Calculated properties

Within r2SCAN+rVV10, the reaction H* + H* → H2(g) (recombinative desorption) at two bonded surface atoms (In-H and N-H) on otherwise clean InN(101̄0) surface (cell cross-section 1.61 nm² parallel to the surface) is found to have a transition-state Bader charge of the reacting In atom of 1.53 e and a transition-state Bader charge of the reacting N atom of -1.47 e.